Calculated properties

Mn2Cu2N [P4/mmm, tetragonal] by optB86b-vdW (remark: doubtful: it includes the strain energy of another functional's geometry) => energy of mixing from Cu4N and Mn4N in the Pm-3m structure 72.29 meV/atom